Simulation summary

## Zr₃CSb in Cmcm, No. 63
r2SCAN meta-GGA results
mean interband ε2 from 800 to 2500 nm: 28

## Ta4Mn3Fe in Pmmm
r2SCAN meta-GGA results
mean interband ε2 from 800 to 2500 nm: 20

## IrRh₄Y₂B₄ in Fmmm, No. 69
r2SCAN meta-GGA results
mean interband ε2 from 800 to 2500 nm: 28

## Zn₃Ru₂Y₂ in C2/m, No. 12
r2SCAN meta-GGA results
mean interband ε2 from 800 to 2500 nm: 36

## ordered Mg₀.₂Zn₀.₈Pd in P4/mmm, No. 123
r2SCAN meta-GGA results
mean interband ε2 from 800 to 2500 nm: 20

## Ga₂Pd₈Ge in C2/m, No. 12
r2SCAN meta-GGA results
mean interband ε2 from 800 to 2500 nm: 37

## Ca2LaSb2 in P-3m1
r²SCAN+rVV10 results
mean interband ε2 from 800 to 2500 nm: 5.6

## BaPdSi4 in C2/m
r2SCAN meta-GGA results
mean interband ε2 from 800 to 2500 nm: 24

## Y6NiAl2 in P-62m
r2SCAN meta-GGA results
mean interband ε2 from 800 to 2500 nm: 28

## MgAu6In in I4/mmm
r2SCAN meta-GGA results
mean interband ε2 from 800 to 2500 nm: 30

## AlPtRh₂ in Cmmm, No. 65
r2SCAN meta-GGA results
mean interband ε2 from 800 to 2500 nm: 44

## AuCu₆Ni in P4/mmm, No. 123
r2SCAN meta-GGA results
mean interband ε2 from 800 to 2500 nm: 54

## InAgIrLa₂ in P2₁/m, No. 11
r2SCAN meta-GGA results
mean interband ε2 from 800 to 2500 nm: 39

## Pd₆Mg₂BP in P1̄, No. 2
r2SCAN meta-GGA results
mean interband ε2 from 800 to 2500 nm: 27

## PtPd₂Ba₄ in I4̄2d, No. 122
r2SCAN meta-GGA results
mean interband ε2 from 800 to 2500 nm: 17

## Sn₃Zn₄AuSr₂ in P4̄m2, No. 115
r2SCAN meta-GGA results
mean interband ε2 from 800 to 2500 nm: 21